When Nb2 O5 in P21/m is calculated with r²SCAN+rVV10, the elastic constant C44 is 34.1 GPa, the elastic constant C55 is 40.3 GPa, the elastic constant C66 is 57.6 GPa, the elastic constant C15 is 24.0 GPa, the elastic constant C25 is -8.5 GPa and the elastic constant C35 is -19.0 GPa.